{"compound": "Cs2PoBr2Cl4", "space_group": "No. 139", "method": "r2SCAN+rVV10 shifted to the HSE06 gap", "direct absorption onset at α = 1 μm⁻¹ [eV]": 3.90, "calculated absorption onset relative to the band gap [eV]": 0.40, "direct absorption onset at α = 10 μm⁻¹ [eV]": 3.96, "optical absorption coefficient for vertical transitions at a wavelength of 589 nm [per μm]": 0.00, "ideal solar conversion efficiency of a 0.5 micron thick PV cell without phonon-assisted absorption [%]": 0.1}
{"compound": "intermetallic Mn2Au5", "space_group": "No. 12", "method": "r2SCAN meta-GGA", "imaginary part of the interband dielectric function at 3 eV": 12, "imaginary part of the interband dielectric function at 5 eV": 6.7}
{"compound": "Hf3ZrO8 (hafnium zirconium oxide)", "space_group": "No. 2", "method": "r2SCAN meta-GGA", "bulk modulus [GPa]": 202}
{"compound": "intermetallic NiAgAu2", "space_group": "No. 123", "method": "r2SCAN meta-GGA", "total magnetic moment per atom [μ_B/atom]": 0.00}